Simulation summary

| Crystal | Symmetry | Case | Functional | Result |
|---|---|---|---|---|
| HfTiO4 | I41/a | - | r²SCAN | ⟨q_Bader⟩(Hf) 2.77 e; ⟨q_Bader⟩(Ti) 2.31 e; ⟨q_Bader⟩(O) -1.27 e |
| Ni3IrGe2 | Pmc2_1, No. 26 | 193Ir Mössbauer spectroscopy | r²SCAN | isomer shift (IS) at the Ir site relative to Ir metal -1.11 mm/s |